First-principles data

compound	system	theory	remark	result
InGaZnO<sub>4</sub> (amorphous, quench rate = 270 K/ps)	H atom (neighbours Zn at 1.65 Å (which has 3 O), Ga at 1.70 Å (4 O); nearest O at 2.43 and 2.44 Å) at an O vacancy holding one H (charge 0; as H on metal; the missing O was bonded to 1 In, 1 Ga and 1 Zn; nearest metals Zn at 1.4 Å, Ga at 2.0 Å, In at 3.0 Å, In at 3.2 Å and Ga at 3.3 Å)	HSE06 on r²SCAN geometries	a learned potential made the glass; it may ionize in a larger cell; this form is never the stable one in HSE06	s contribution to the local spin moment in the PAW sphere 0.003 electrons
a-In–Ga–Zn–O with cation ratio In:Ga:Zn = 1:3:2	O atom (neighbours Ga at 1.79 Å (which has 4 O), Zn at 1.88 Å (4 O), Zn at 1.97 Å (4 O); 2.54 Å from the defect) at interstitial H (charge 0; as H on metal; nearest metals Zn at 1.8 Å, Ga at 2.4 Å, Ga at 2.6 Å, Ga at 3.1 Å and Ga at 3.3 Å)	r2SCAN	a learned potential made the glass; this form is never the stable one in HSE06	s contribution to the local spin moment in the PAW sphere 0.003 electrons; p-projected spin density integrated over the atomic PAW sphere 0.097 electrons